At the SCAN level, monoclinic BiMn₂SbO₆ [Cm, #8] shows a near-Fermi-level density of states (DOS, window half-width ≈ 0.2 eV) of 0.131 states/eV per atom, a spin polarization near EF of 100 % and a highest spin magnetic moment among all atomic sites of 3.833 Bohr magnetons.
According to PET-MAD-S 1.6 (machine-learned potential), hexagonal NbAl₅ [P6₃22, #182] (under uniaxial strain of +1.6% in the [0001] direction) (remark: without LO-TO splitting) has a highest phonon wavenumber at q = 0 (without LO–TO splitting) of 347 cm-1.